δ2-molybdenum mononitride by r²SCAN → DOS within ~0.2 eV of EF 0.438 states/eV per atom, mean carrier speed at the Fermi energy 7.350 10⁵ m/s
ordered W0.25Mo0.75Se2 (Pmm2), +3.6% shear, axes [100] and [010] by GFN1-xTB (tight binding) (remark: doubtful) → conduction-band effective mass 1.11 m₀
Ba2SbVO6 (P4/mmm), ferromagnetic configuration by LAK → spin polarization around the Fermi energy 80.72 %, maximum atom-resolved spin moment 1.546 μ_B
orthorhombic arsenic by LDA → DOS within ~0.2 eV of EF 0.104 states/eV per atom